Simulation summary

| crystal | symmetry | case | experiment | theory | remark | result |
|---|---|---|---|---|---|---|
| Au1 Ba3 | - | (11$\bar{2}$0)-oriented film, roughly 14 Å in thickness, outermost Au sites occupied by Pd | - | DFT (PBEsol) | - | nearest-neighbor distance averaged over all atoms 3.383 Å; distance between the outermost atomic planes 11.48 Å; separation between a replacement atom and the closest atom in the rest of the thin film 2.950 Å |
| Al1 Mg1 Pt2 | P4/mmm, tetragonal | - | - | DFT (PBEsol) | - | lowest zone-centre optic mode frequency (negative when imaginary) 76.23 cm-1 |
| Y2RuF2 | I4/mmm | (100) surface, 3.5 Å film | - | PBEsol+DMFT | - | largest paramagnetic-state d-shell local moment at long times 0.065 Bohr magnetons; largest unscreened (instantaneous) d-shell local moment 1.360 Bohr magnetons; quasi-particle mass in units of the bare band mass 1.060 |
| Ag1 Cu2 P1 Se4 | I$\bar{4}$2m, tetragonal | - | - | SevenNet-l3i5 (machine-learned potential) | - | VRH shear modulus G 14.83 GPa; VRH-averaged elastic modulus E 40.95 GPa; second-order elastic constant C$_{11}$ 72.46 GPa; second-order elastic constant C$_{12}$ 53.75 GPa; second-order elastic constant C$_{13}$ 49.53 GPa; second-order elastic constant C$_{33}$ 65.57 GPa |
| Mg1 P1 Pt5 | P4/mmm, tetragonal | Se atom occupying a P lattice site, 1 in every 4 substituted | - | hybrid DFT (HSE06) | - | DOS near E$_{F}$ (about ±0.4 eV) 0.271 states/eV per atom |
| Co6 Nb1 Ni6 Ta1 W2 | Imm2, orthorhombic | - | - | hybrid DFT (HSE06) | doubtful: it includes the strain energy of another functional's geometry | heat of formation 0.17 eV per atom |
| Ir2 Si2 U1 | P4/nmm, tetragonal | (100) surface plane, 8.1-Å-thick slab | bulk Ir2 Si2 U1 (CaBe2Ge2 type, P4/nmm): band gap 0 eV (a metal, no gap) | TASK | not the ground state | computed VBM–CBM gap 0.00 eV |
| As2 Mg2 Sr1 | P$\bar{3}$m1, trigonal | (10$\bar{1}$1) surface plane, 16.9-Å-thick slab | - | DFT (PBEsol) | - | surface energy 0.56 J/m² |